Computed values

compound	symmetry	functional	result
Zr3NiIr2InGa2	Amm2	r²SCAN	DOS(EF) (with SOC) 0.37 per eV per atom
MoMnBa₂O₆	R3̄m, no. 166	r2SCAN+U	net spin moment 0.00 μ_B/atom
MgRbH₂F	P4/mmm, no. 123	r²SCAN	E_hull 25 meV per atom; cohesive energy 2.98 eV/atom; D_calc 3.19 g cm⁻³
VPd5Pt5	P1	r²SCAN	occupation n_3d per V atom 3.6; occupied V 3d band center relative to the Fermi level -2.24 eV; occupation n_4d per Pd atom 9.2; occupied Pd 4d band center relative to the Fermi level -2.95 eV; occupation n_5d per Pt atom 8.9; occupied Pt 5d band center relative to the Fermi level -3.31 eV
LaRhSbO	P4/nmm	r²SCAN	unscreened Drude plasma frequency ħω_p 3.03 eV; smallest eigenvalue of the unscreened plasma frequency tensor 0.38 eV; lowest plasmon energy 3.84 eV; width Δ(ħω) of the transparency band above the plasmon 0.00 eV; αs (opaque sample) 60 %; light transmittance τv of a 10 nm layer 36 %
Cu₄BaAs₂	Cmmm, no. 65	r²SCAN	elastic tensor component C11 139 GPa; elastic tensor component C12 60.7 GPa; elastic tensor component C13 20.1 GPa; elastic tensor component C22 88.4 GPa; elastic tensor component C23 48.7 GPa; elastic tensor component C33 138 GPa
Al₂Pd₇Ba₃	R3̄m, no. 166	r²SCAN	interband imaginary permittivity ε″ at 3 eV 10; interband imaginary permittivity ε″ at 5 eV 6.1
Al₂Rh₄MnMg	P4/mmm, no. 123	r²SCAN	plasma energy 4.15 eV; root mean square (RMS) electron velocity on the Fermi surface 4.81 ×10⁵ m/s; ρ0λ product 14.6 ×10⁻¹⁶ Ω m²; lowest plasma frequency ωp 3.88 eV; ħω_p (max) 4.28 eV; product of resistivity and electron mean free path along the most favourable axis 13.8 ×10⁻¹⁶ Ω m²
MnMgI₄	R3̄m, no. 166	r2SCAN+U+rVV10 shifted to the HSE06 gap	direct absorption onset at α = 1 μm⁻¹ 4.38 eV; calculated offset of the absorption onset above the band gap 1.10 eV; direct absorption onset at α = 10 μm⁻¹ 4.97 eV; direct-transition absorption coefficient α(589 nm) 0.00 per μm; ideal solar cell efficiency η (thickness L = 0.5 μm, direct absorption) 0.0 %
PdYCa₂Ba	P4/mmm, no. 123	r²SCAN	R(450 nm) 57 %; R(550 nm) 56 %; R(633 nm) 55 %; R(650 nm) 55 %
C₃₀H₂₂N₂O₂S₄	P1̄, no. 2	HSE	calculated VBM–CBM gap 1.19 eV
Zr2IrGe	P21/m	r²SCAN	average Zr Bader charge 1.65 e; average Ir Bader charge -2.15 e; average Ge Bader charge -1.14 e
C13H13N3O3	P-1	r2SCAN+rVV10	cell volume per atom 9.0 Å³/atom
CaCd3O4	Cmmm	r2SCAN + SOC	SOC-induced valence-band spin splitting 0.00 meV; VB spin-splitting coefficient α 0.00 eV Å; spin splitting ΔCB 0.00 meV; k-linear conduction-band spin-splitting coefficient 0.00 eV Å
KS₂AtO₈	C2/m, no. 12	HSE	calculated lowest direct bandgap 3.92 eV; bandgap calculated with spin–orbit coupling (SOC) 4.05 eV; calculated lowest direct energy gap with spin–orbit effects 4.20 eV
VThO₄F	C2/m, no. 12	r²SCAN	me* (DOS) 2.1 m₀; 300 K effective density of conduction-band states NC 7.6e+19 per cm³; CB1–CB2 separation 0.10 eV; effective mass (holes) 4.0 m₀; mh* (DOS) 4.7 m₀; effective DOS Nv (T = 300 K) 2.5e+20 per cm³